First-principles data

- polar o-phase (Pca21) ZrO2 (010) film with 12 layers of metal ions and vacuum on both sides, polar axis [001], no adsorbates: r²SCAN+rVV10 (remark: not checked against measurements) average cation Bader charge in cation layer 1 from the surface (averaged over both surfaces) 2.58 e, average cation Bader charge in cation layer 2 from the surface (averaged over both surfaces) 2.67 e, average cation Bader charge in cation layer 3 from the surface (averaged over both surfaces) 2.68 e, average cation Bader charge in cation layer 4 from the surface (averaged over both surfaces) 2.68 e, average cation Bader charge in cation layer 5 from the surface (averaged over both surfaces) 2.68 e, average cation Bader charge in cation layer 6 from the surface (averaged over both surfaces) 2.68 e
- unsupported 6-cation-layer Hf0.5Zr0.5O2 (001) slab cleaved from the tetragonal P42/nmc phase, indices based on a 3.6 × 3.6 × 5.2 Å unit cell, alternating Hf/Zr layers, 2 NH substituted for O per 26 Å² on each side: r²SCAN+rVV10 (remark: not checked against measurements; it may have no barrier to the lower form; only metastable) average cation Bader charge in cation layer 1 from the surface (averaged over both surfaces) 2.52 e, average cation Bader charge in cation layer 2 from the surface (averaged over both surfaces) 2.67 e, average cation Bader charge in cation layer 3 from the surface (averaged over both surfaces) 2.67 e
- a free-standing (112) film of 10 cation layers cut from tetragonal (P42/nmc) HfO2, indexed on a 3.6 × 3.6 × 5.2 Å cell, bare: r²SCAN+rVV10 (remark: not checked against measurements; the film left that phase as it relaxed, and what it became depends on the search) average cation Bader charge in cation layer 1 from the surface (averaged over both surfaces) 2.58 e, average cation Bader charge in cation layer 2 from the surface (averaged over both surfaces) 2.65 e, average cation Bader charge in cation layer 3 from the surface (averaged over both surfaces) 2.66 e, average cation Bader charge in cation layer 4 from the surface (averaged over both surfaces) 2.66 e, average cation Bader charge in cation layer 5 from the surface (averaged over both surfaces) 2.66 e